r2SCAN predicts that Y3RhPt2Zn3 [No. 189] has a field gradient Vzz (Pt) of 23.0 ×10²¹ V/m² and a field gradient's asymmetry (Pt) of 0.00.
r2SCAN with spin–orbit coupling predicts that Fe4Rh5Pt [No. 123] has an orbital moments (spins along c, Pt) of 0.122 μB and an orbital moments (spins along a, Pt) of 0.126 μB.